Calculations on the reaction Al(EtCp)(CH3)* → Al(CH3)* + (EtCp)* on Al-terminated RuAl(100) with RPBE//rev-vdW-DF2 (remark: this method puts whole depositions too far uphill) yield a ΔE<sub>rxn</sub> (species adsorbed separately) of 0.08 eV. With optB88-vdW//rev-vdW-DF2, we obtain for the reaction Ir(CO)3* → Ir(CO)2* + CO* on Ir(111) (remark: the same calculation in rev-vdW-DF2 missed its lab check) an activation energy from the adsorbed reactant of 0.05 eV. With ωB97X-D3(BJ), we obtain for gaseous LiMe⁻ (doublet, anion of: methyllithium) (remark: more diffuse functions might bind the anion more) a d(Li–C) of 2.021 Å. With HSE06 on r²SCAN+rVV10 geometries, we obtain for O-deficient, Sc-doped monoclinic Hf<sub>0.5</sub>Zr<sub>0.5</sub>O<sub>2</sub> (P21/c), 6.25% of cation sites holding Sc and 1.56% of O sites empty for charge neutrality (epitaxially strained to the (111) plane of the polar phase at -1% biaxial strain, in its own lowest-energy orientation, single Hf<sub>15</sub>Zr<sub>15</sub>Sc<sub>2</sub>O<sub>63</sub> SQS) (remark: not checked against measurements; the monoclinic phase is strongly distorted) a top of the occupied states relative to that of the polar orthorhombic Pca2_1 film, anion-aligned of -0.12 eV and a conduction band minimum relative to that of the polar Pca21 film (aligned at the anions) of 0.20 eV. With r²SCAN on HSE06 geometries, we obtain for P on Ga's site in zinc-blende GaAs in F-43m (charge +1, spin 1/2, about C3v symmetry, nucleus: Ga with 4 As at 2.45 to 2.46 Å, 6.16 Å from the atom with the most spin, mean of 6 alike) (remark: the isotropic part lacks core polarization; in a test radical the isotropic part was over 25% off the all-electron value) an isotropic hyperfine parameter a(⁶⁹Ga) of 48.8 MHz and a Ga-69 dipolar hyperfine constant A<sub>dip</sub> (A∥ = A<sub>iso</sub> + 2A_dip) of 1.51 MHz. Calculations on gaseous TaF(NH2) (name: amidofluorotantalum) with r²SCAN-D4//ωB97X-D3(BJ) (remark: not checked against measurements; a ground state's spin is unsure) yield a vertical ionisation energy (VIE) of 7.33 eV, an adiabatic ionization energy of 7.13 eV, an EA_vert of 0.45 eV, an adiabatic electron affinity (AEA) of 0.50 eV and a vertical detachment energy of the anion of 0.78 eV. Calculations on gaseous BMe2(PH3) (name: dimethyl(phosphine)boron) with r²SCAN-D4//ωB97X-D3(BJ) (remark: not checked against measurements) yield a vertical ionisation energy (VIE) of 6.17 eV, an adiabatic ionization energy of 5.71 eV, an adiabatic electron affinity (AEA) of 0.32 eV and a vertical detachment energy of the anion of 2.07 eV. Calculations on Ni substituting for Al at an intrinsic stacking fault (ISF) on (111) in Al in No. 225 with PBEsol on rescaled r²SCAN geometries (VASP) (remark: not checked against measurements) yield a segregation energy at the site closest to the fault plane (negative = bound) of 0.073 eV and a segregation energy at the lowest-energy site near the fault (negative = bound) of -0.044 eV. Calculations on Au in Fm-3m (in shear on (110) along [001], other stresses relaxed) with r2SCAN meta-GGA (remark: past the first instability in r2SCAN) yield a min. Au-Au distance at max. stress (neighbors defined at zero strain) of 2.82 Å and a d<sub>max</sub>(Au–Au) at peak stress over the neighbour pairs of the undeformed lattice of 3.12 Å. Calculations on the aqueous cleavage of the Si-C bond of SiF3-CH3 (a cluster model of a low-k organosilicate) by water (4 further explicit waters, in pure water, associative path) with r²SCAN-D4/SMD//B3LYP-D4 (remark: this method missed its lab check) yield an activation free energy at 25 °C (largest rise from the reactants or any earlier minimum) of 131.9 kJ/mol and a log₁₀(k<sub>TST</sub>/s⁻¹) per bond (pure H₂O, 25 °C) of -10.3. Calculations on the reaction O-H* + Ru(PhEt)(Et-chd) → O-Ru(PhEt)(Et-chd·H)* (Ru(PhEt)(Et-chd) = (1-ethyl-1,4-cyclohexadiene)(ethylbenzene)ruthenium) at a full inhibitor layer of (dimethylamino)trimethylsilane (bound by SiMe3(NMe2) + H* → SiC3H9* + C2H7N; 0.7 per nm²) on methyl-functionalized amorphous SiO<sub>2</sub> (model of SiOCH) with 2.8 Si-CH<sub>3</sub>/nm² and 1.4 OH/nm² (at a gas pressure of 10 Pa, in a 1.45 nm² simulation cell) with transition-state theory on ωB97M-V//r²SCAN+rVV10 (remark: not checked against measurements; a spectator ligand has slipped on or left its metal; crowded by its periodic images; one patch of a glass that a learned potential made; the product can fall back, so it assumes a further step that takes 1 s; the slab may have a lower form; with estimated vibrations) yield a log10 of the site-normalized net reaction rate in s⁻¹ at 150 °C, with competing channels neglected of -21.3, a log10 of the site-normalized net reaction rate in s⁻¹ at 250 °C, with competing channels neglected of -17.7 and a log10 of the site-normalized net reaction rate in s⁻¹ at 350 °C, with competing channels neglected of -15.5. With r²SCAN on r²SCAN+rVV10 geometries, we obtain for a C atom (bonded to H and 2 C, and to Mo of the surface; C-C 1.44 to 1.47 Å, C-surface Mo 2.15 Å) of intact adsorbed thiophene on clean Mo(110) surface (surface coverage 0.89 nm⁻²) (remark: at best metastable, as a reacted form is lower) a ground-state Bader charge of C of -0.16 e, a Bader charge of C with the core hole (hole charge included) of -1.23 e and an extra electrons in the adsorbate's Bader volumes with the core hole relative to the ground state (overestimate of charge transfer) of 0.85. Calculations on the reaction Ru(dmbd)(CO)2* → Ru(CO)2* + dmbd* on Ru(10-11) (dmbd: 2,3-dimethylbutadiene) with rev-vdW-DF2 (remark: this method puts whole depositions too far uphill) yield a ΔE<sub>rxn</sub> (species adsorbed separately) of -0.46 eV. With r2SCAN meta-GGA, we obtain for Mg on Ga's site in beta-Ga2O3 in C2/m (octahedral Ga site, charge -1) a 5th to 6th shortest Mg–O interatomic distance of 2.14 Å and a Mg–O stretching force constant for the 5th to 6th nearest O atoms of 1.1 eV/Å². With CCSD(T)//ωB97X-D3(BJ), we obtain for the dissociative (e,2e) reaction of gas-phase RhH(CO)<sub>2</sub> leading to neutral Rh(CO)<sub>2</sub> and the H⁺ ion (remark: not checked against measurements) an E<sub>th</sub> (thermochemical, 0 K) of 16.59 eV. Calculations on one Rh atom on a free-standing h-BN sheet, one layer thick, with a 21.8° grain boundary built from 5-7 dislocation cores with N-N bonds (adatom arriving from the upper side, at its relaxed position, 96-atom periodic layer) with HSE06+rVV10 on r²SCAN+rVV10 geometries (remark: the cell has a second, opposite boundary) yield an E<sub>HOMO</sub> vs. vacuum level on the side with the atom of -4.67 eV and an ε<sub>LUMO</sub> relative to E<sub>vac</sub> on the atom's side of -2.35 eV.